At the HSE level, a sheet of Mo2SeTe3 [P2/m] (1 layer) (remark: doubtful) shows a VBM depth below vacuum of 5.14 eV. At the GGA-PBEsol level, a (001) slab of CsYbI3 [Pnma, orthorhombic] (thickness t = 4.2 Å) shows an average distance from each atom to its closest neighbor of 3.144 Å, a film thickness measured between the outermost atomic centers of 2.815 Å and a shortest nearest-neighbor distance of 2.960 Å.